formula, symmetry, system, functional, result, lab value
rocksalt indium phosphide, -, -, GFN1-xTB (tight binding), B0 100 GPa, "bulk modulus 130 GPa (6-coordinate, high-pressure phase)"
MgIrRuCoC, Pmmm, 1 + 1 superlattice, BLYP, density of states within about 0.4 eV of the Fermi energy 0.931 states/eV per atom, -
IrPtAl2, R-3m, 2 + 2 superlattice, RPA@r2SCAN, E_f -0.92 eV atom⁻¹, -
Sr3Pb3N2Bi2, "P-6m2, no. 187", 1 + 1 superlattice, DFT-LDA, atomic volume 26.2 Å³ per atom, -